formula  space group  case  method  result
C₄H₁₄Br₂CoN₂O₆  P2₁/c, No. 14  -  HISS  hole mass (harmonic mean over directions) 2.029 m_e; largest spin moment on one atom 2.724 μB
W2NbS4Te2  P3m1  -  DFT (LDA)  computed band gap 0.0 eV
LaBiCu2O4  P-3m1  -  WC  bulk modulus 109 GPa
In₂Cu₂BiSb  P4̄m2, No. 115  under 1 GPa pressure  DFT (r2SCAN)  change in volume -1.407 %